Simulation summary

Crystal; Space group; System; Theory; Remark; Result
amorphous In-Ga-Zn-O (In:Ga:Zn = 4:2:3); -; "O atom (bonded to 3 In; 3.15 Å from the defect) at an O vacancy holding one H (charge -1; as H on metal; the missing O was bonded to 2 In and 1 Zn; nearest metals In at 1.7 Å, In at 2.1 Å, Zn at 2.1 Å, In at 3.4 Å and In at 3.5 Å)"; LAK on r2SCAN geometries; "such values missed their lab check; a learned potential made the glass; metals trap two of the electrons, and in HSE06 such forms are almost never as stable as charge +1; the sign means little, as η is near 1"; electric quadrupole coupling constant C_Q of the O-17 nucleus 3.14 MHz
interstitial Li impurity in hydrogenated silicon carbonitride dielectric (amorphous SiCN:H, [H] = 39 at.%); -; q = +1 e, averaged over the simulation cells; r2SCAN+rVV10 on r2SCAN geometries; "not checked against measurements; the glass is a bond-switching model"; barrier to diffuse 10 Å from its lowest-energy site 1.06 eV
wurtzite aluminum nitride; P6_3mc, no. 186; substitutional Si on the N site, charge state +1, S = 1, approximately Cs symmetry; DD-PBE0 on HSE06 geometries; "such values missed their lab check; not corrected for spin contamination"; "spin-spin contribution to the zero-field splitting D 4487 MHz; unsigned ZFS E value (electron spin dipolar term only) 177 MHz"
vacuum-separated ZrO2 (-111) slab containing 5 cation layers and constructed from the monoclinic structure (space group P21/c); -; H2O uptake: 6 per 44 Å² per face; r2SCAN+rVV10; not checked against measurements; "percent change in the distance between cation planes 1 and 2 with respect to the bulk (counting inward from each surface and averaging the two) 0.2 %; percent change in the distance between cation planes 2 and 3 with respect to the bulk (counting inward from each surface and averaging the two) 0.3 %"